crystal & symmetry & method & shear elastic modulus [GPa] & elastic modulus [GPa] \\
\hline
intermetallic LuNi$_2$ & Imma, #74 & r²SCAN & 36 & 98 \\
Ta3B8 & Cmmm & r²SCAN & 244 & 566 \\